Computed values

* second intermediate in the aqueous cleavage of the Si-O bond of Si(OSiH3)2(NH2)-OSiH3 (a cluster model of silicon oxynitride) by HF with H3O⁺, 3 further explicit waters, etchant at 1 mol/L, its parts already together, associative path; at this point: adduct: B3LYP-D4/C-PCM Si-O distance (bond to the leaving group) 1.769 Å, Si-F distance (new bond) 1.689 Å, angle between the new bond and the bond to the leaving group 89 degrees
* a-Si3N4 with 4.3 NH2/nm² and 4.3 NH/nm², reaction N-H* + HfCl4 → N-HfCl3* + HCl at a full inhibitor layer of HCOOH (bound by HCOOH + NH2* → CHO2* + NH3; 4.3 per nm²), 1.16 nm² slab cell, gas phase at 10 Pa: transition-state theory on HSE06-D3(BJ)//r2SCAN+rVV10 (remark: not checked against measurements; its edge-sharing tetrahedra may be unusually reactive; one patch of a glass that a learned potential made; the slab has a lower form; with estimated vibrations) log10 of the net rate per site in s⁻¹, ignoring competing reactions (150 °C) -7.6, log10 of the net rate per site in s⁻¹, ignoring competing reactions (250 °C) -3.6, log10 of the net rate per site in s⁻¹, ignoring competing reactions (350 °C) -1.0
* surface-bound SiCl2SiCl3 on silicon-terminated tetragonal MoSi2(112): rev-vdW-DF2 (remark: this method missed its lab check) formation energy (against HCl(g), SiH4(g) and H2(g)) -5.35 eV
* CO(a) → C(a) + O(a) over the Al/Sc-terminated Al3Sc(111) facet: RPBE//rev-vdW-DF2 (remark: no saddle, as the path falls straight to the products) energy of the proposed path's top above the adsorbed reactant 0.97 eV, energy of the proposed path's top relative to the gas-phase reactant 0.18 eV